Computed values

At the AFQMC level, K2CN2 in C2/m shows a cohesive energy of 4.322 eV per atom.
At the r²SCAN+SOC level, Y2InC in P63/mmc shows an electronic density of states near the Fermi level (within about 0.2 eV) of 0.676 states/eV per atom.
At the DFT (r2SCAN) level, Ga2Al5As4Bi3 in R3m (constrained to the Ga2Al5P4Bi3 lattice) shows an average nearest-neighbor distance ⟨dNN⟩ of 2.485 Å and a mean bond length between the As site and its 4 nearest neighbours of 2.469 Å.
According to DFT (r2SCAN), Ca4N2Se in Cmcm has a ΔHf of -1.33 eV per atom.
According to hybrid DFT (HSE06), NbW4 in I4/m has a ΔHf of -0.05 eV per atom.
According to DFT (PBEsol), BiSbTe in Pnma has a cell volume per atom of 31.3 Å^3/atom.
At the HSE06+D3 level, ordered InTe0.25Se0.25S0.5 in P1 (ordered Cm structure with 60% unlike-atom pairs) shows a calculated band gap of 1.38 eV.
At the DFT (PBEsol) level, La2NiS4 in Fmmm shows a ΔHf of -1.68 eV per atom.
According to hybrid DFT (HSE06), CaSn2S3 in P-3m1 (at 4.5 gigapascals) has a calculated lowest direct band-gap energy E_dir of 0.681 eV and a median of the optical transition energies of 4.181 eV.
At the DFT (r2SCAN) level, HfNb3In2 in P1 (-1% isotropic strain within the (001) plane) shows a distance from Hf to its farthest first-shell neighbor of 3.603 Å and a lattice strain Δd/d0 of the (001) planes of 0.918 %.
According to PET-OMat-S (machine-learned potential), CrAu2 in Pnma has a cell volume per atom of 17.2 Å^3/atom.
At the AM05 level, LaLuAsBi in R3m shows a calculated band gap of 0.00 eV.